- Al on In's site with added H near the interface of amorphous HfO2 on amorphous In2O3, 3.0 Å into the amorphous In2O3 from interface 1: HSE06 hybrid DFT (remark: one site in one model; not checked against measurements) EB, positive when bound, relative to interstitial H 4.9 Å deep in amorphous In2O3, EF = E_VBM of amorphous In2O3 -0.21 eV, H binding energy relative to interstitial H 4.9 Å into a-In2O3, positive if bound, EF at midgap of a-In2O3 -0.21 eV, hydrogen binding energy with respect to interstitial H 4.9 Å into amorphous In2O3 (positive = bound), Fermi level at the conduction-band minimum of amorphous In2O3 0.02 eV